Task: estimate the PBEsol result for diffusion of interstitial Ni in diamond cubic Si [Fd-3m, cubic] (path: the lowest for long-range travel, charge 0).
Answer: diffusion barrier 0.06 eV

Q: What does optB86b-vdW on r2SCAN geometries give for diffusion of interstitial Ti in WSi₂ [I4/mmm, tetragonal] (remark: not checked against measurements)?
A: The in-plane migration barrier, (001) plane is 1.02 eV and the upper bound on the barrier to 3D long-range migration, Em is 2.91 eV.

Q: What does RPBE on r2SCAN geometries give for vacancy-assisted Al migration in HfN [Fm-3m, cubic] (replacing nitrogen, with a nitrogen-site vacancy as its partner) (remark: not checked against measurements; activation energies built on it missed their lab check)?
A: The migration energy for three-dimensional diffusion is 2.66 eV and the E_saddle,max (solute hops) − E_min (solute–vacancy pair) is 2.66 eV.

Q: What does RPBE on r2SCAN geometries give for vacancy-assisted Ni migration in Nb₂N [P-31m, trigonal] (replacing niobium, with a niobium-site vacancy as its partner) (remark: not checked against measurements; activation energies built on it missed their lab check)?
A: The in-plane migration barrier, (001) plane is 2.83 eV, the upper bound on the barrier to 3D long-range migration, Em is 2.90 eV and the E_saddle,max (solute hops) − E_min (solute–vacancy pair) is 1.37 eV.